ordered In₀.₅Ga₀.₅F₃ (P3̄1c) by r²SCAN -> NN Ga–F separation 1.89 Å, NN In–F separation 2.08 Å
CoF₂ (cobalt fluoride) (Fm3̄m) by r2SCAN+U -> mean Bader charge on cobalt atoms 1.57 e, mean Bader charge on fluorine atoms -0.78 e